First-principles data

Formula  System  Functional  Remark  Result
the reaction CH2OH* → HCHO* + H* on Hf/N-terminated HfN(100)  -  rev-vdW-DF2  the program warned about an electronic state  stretched O-H bond length in the TS geometry (bond breaking) 1.28 angstrom; modulus of the imaginary harmonic frequency of the transition structure on a rigid slab 1013 cm-1; Q_ads^TS (Bader, net) -0.72 e; ΔE_ZPE‡ for the forward reaction -0.11 eV
InGaZnO₄ in a low-density amorphous state at 4.75 g/cm³  H atom (neighbours In at 1.86 Å (which has 4 O), Zn at 1.87 Å (3 O), In at 2.27 Å (6 O); nearest O at 2.41 and 2.47 Å) at interstitial H (charge -1; as H on metal; nearest metals In at 1.9 Å, Zn at 1.9 Å, In at 2.3 Å, Ga at 3.1 Å and In at 3.3 Å)  LAK on r2SCAN geometries  such values missed their lab check, which had only other elements; a learned potential made the glass; usually not the lowest form at this charge; includes a lasting rearrangement of the glass  quadrupolar coupling C_Q(²H) 0.034 MHz; quadrupolar asymmetry 0.68
amorphous InGaZnO_x (In/Ga/Zn molar ratio 10/1/1)  In atom (bonded to 5 O; 3.64 Å from the defect) at interstitial H (charge +1; as a hydroxyl; nearest metals In at 2.7 Å, In at 2.7 Å, In at 2.8 Å, In at 2.8 Å and In at 2.9 Å)  r2SCAN  such values missed their lab check, which had only other elements; a learned potential made the glass  ¹¹⁵In quadrupolar coupling constant C_Q 188 MHz; quadrupolar asymmetry 0.70
unmodified α-Al₂O₃(0001) surface  etch step CH3Cl(g) → CH3 (on 1 O) + Cl (on 1 Al) (CH3Cl breaking its C-Cl bond), 1.37 nm² cell  ωB97M-V//r2SCAN+rVV10  not checked against measurements  ΔE‡ relative to the adsorbed state 1.32 eV; TS energy relative to separated reactants 0.39 eV; reverse activation barrier, E_a,rev 2.25 eV
amorphous In-Zn oxide (In:Zn = 1:2)  O atom (bonded to 2 In and 2 Zn; 2.39 Å from the defect) at interstitial H (charge -1; as H on metal; nearest metals Zn at 1.7 Å, Zn at 1.7 Å, Zn at 1.8 Å, Zn at 2.8 Å and In at 3.2 Å)  r2SCAN  not checked against measurements; a learned potential made the glass; it may ionize in a larger cell; usually not the lowest form at this charge; without the cell's charged background, about 0.2 eV higher per unit of positive charge; with the core hole its sign may differ  initial-state chemical shift of the O 1s binding energy from its mean in the defect-free film -0.31 eV; ΔE_B(O 1s, initial state) with respect to the same site in the defect-free cell -0.25 eV
amorphous HfO2 between TiN(001) electrodes with 5.2 more O per nm²  Hf atom (bonded to 7 O at 2.02 to 2.32 Å; 3.1 Å from the defect's centre; 3.1 Å into the amorphous HfO2 from the electrode's outer plane) at Al on N's site (0.7 Å outside the electrode's outer plane) in a stack  PBEsol ΔSCF on r2SCAN geometries  atoms' shifts narrowly missed their lab check; one small model of the interface; the stack has a lower, rebuilt form; includes a wider rearrangement of the stack; atoms move off their sites; the oxide's binding energies are probably too high  E_B^F(Hf 4f, solid) − E_B^V(Hf 4f, HfF₄ gas) -8.64 eV
gas-phase reaction SiHBr3 → SiBr3 + H  -  r2SCAN+rVV10//PBE0-D3(BJ)  not checked against measurements  molar reaction enthalpy at 298 K 347.5 kJ mol⁻¹
Zr-substituted perovskite SrTiO₃ (1 Zr on Ti sites per 4 formula units)  (001) film clamped to the lattice of LaNiO3, space group P4  DD-PBE0 on r2SCAN+rVV10 geometries  not checked against measurements; for one orientation of the dopants  calculated bandgap energy 3.92 eV